Simulation summary

monoclinic Cd2Si2PAs3 (space group C2, No. 5), Ge_P, 1 of 4 replaced by DFT-PBEsol → substitution energy 1.3 eV